- gaseous YMe2(OH), name: hydroxodimethylyttrium: ωB97M-V//ωB97X-D3(BJ) Y 5s share of the extra electron's orbital in the relaxed anion 39 %, Y 4d share of the extra electron's orbital in the relaxed anion 18 %, share of the extra electron's orbital in the relaxed anion that lies outside the free atoms' occupied shells 36 %, root-mean-square radius of the extra electron's orbital in the relaxed anion 2.9 Å
- gaseous YCl2(OiPr), name: dichloro(isopropoxo)yttrium: ωB97M-V//ωB97X-D3(BJ) Y 5s share of the extra electron's orbital in the relaxed anion 46 %, Y 4d share of the extra electron's orbital in the relaxed anion 27 %, share of the extra electron's orbital in the relaxed anion that lies outside the free atoms' occupied shells 25 %, root-mean-square radius of the extra electron's orbital in the relaxed anion 2.3 Å